Simulation summary

Calculations on rhombohedral Cu2PtNi (space group R3m, No. 160) with EAM (force field) yield a stiffness matrix element C44 of 43.47 GPa, a Poisson's ratio (Voigt–Reuss–Hill average) of 0.349, a longitudinal wave velocity of the polycrystalline aggregate of 3.981 km s⁻¹, a transverse wave speed cT in a polycrystalline solid of 1.918 km s⁻¹ and a Debye temperature from elastic wave velocities of 278.9 K.

Experimentally, HfN (Fm-3m) has a C44 of 150 GPa (rock salt), a Poisson's ratio of 0.25 (cubic) and a Debye temperature of 291 K (NaCl type, 298 K, diffraction, X-ray Debye-Waller factors). With RPBE+SOC, we obtain for B1 HfN a stiffness matrix element C44 of 111.0 GPa, a Poisson's ratio (Voigt–Reuss–Hill average) of 0.257, a longitudinal wave velocity of the polycrystalline aggregate of 5.772 km s⁻¹, a transverse wave speed cT in a polycrystalline solid of 3.300 km s⁻¹ and a Debye temperature from elastic wave velocities of 477.5 K.